DFT results

compound & symmetry & system & functional & remark & result \\
\hline
SrAg2Te2 & I4/mmm & - & PBE0 & - & calculated band-gap energy 1.96 eV \\
cubic Mg2GeS4 & Fd-3m & - & PBEsol & - & VRH Poisson's ratio 0.291; polycrystalline longitudinal sound velocity 6.358 km/s; shear sound speed (polycrystalline) 3.452 km/s; Debye temperature from elastic wave velocities 427.0 K \\
hexagonal Hf4InC2As & P-6m2 & - & MACE-MPA-0 (machine-learned potential) & - & lowest optical phonon frequency at Γ (imaginary shown as negative) 55.77 cm^-1 \\
MnIr7 & Fm-3m & - & SevenNet-0 (machine-learned potential) & not the ground state & ΔEf -0.07 eV per atom \\
LaPdPb & P63mc & - & optPBE-vdW & - & DOS near EF (about ±0.2 eV) 0.631 states/eV per atom \\
tetragonal BaCrNiAs2 & I-4m2 & pressure: 16 GPa & r2SCAN & - & average volume per atom 17.8 A^3/atom \\
tetragonal HfThI8 & I-4m2 & - & PBEsol & - & calculated band-gap energy 1.41 eV \\
Cd5AuAg2 & Immm & - & MS-PBEl & - & DOS near EF (about ±0.4 eV) 0.245 states/eV per atom \\
cubic ordered Cd0.75Zn0.25Se & P-43m & - & PBEsol & without LO-TO splitting & highest optical phonon frequency at Γ 195 cm^-1 \\
rhombohedral GaAl4As3Sb2 & R3m & - & PBEsol & - & harmonic mean of the directional hole effective masses 0.160 m0; Hill-averaged shear modulus GH 35.06 GPa; Young's modulus E in the Hill approximation 88.68 GPa; C11 115.8 GPa; C12 39.09 GPa \\
monoclinic In3AlN3P & Cm & - & PBEsol & - & average volume per atom 16.1 A^3/atom \\
CoBiSe & Pmn21 & - & PBEsol & - & lowest optical phonon frequency at Γ (imaginary shown as negative) 84.06 cm^-1 \\
LiNbO3-type ZnTiO3 & - & +1.6% uniaxial deformation along [1-100], cell otherwise fixed & PBEsol & - & E_strained − E_unstrained 2.562 meV/atom; uniaxial stress σ (positive in tension) 4.933 GPa \\
SrHfNb2O8 & C2/m & - & PBEsol & - & Hill-averaged shear modulus GH 26.62 GPa; Young's modulus E in the Hill approximation 67.50 GPa; maximum phonon frequency at Γ (simulation cell) 905.9 cm^-1; VRH Poisson's ratio 0.268; polycrystalline longitudinal sound velocity 4.168 km/s; shear sound speed (polycrystalline) 2.346 km/s \\
cubic HfOsIrAl & F-43m & - & LDA & doubtful: the gap is so narrow that the bands may be inverted & harmonic mean of the directional hole effective masses 0.097 m0 \\
orthorhombic CuGeTe & Pmn2_1 & - & PBEsol & - & ΔEf 0.05 eV per atom \\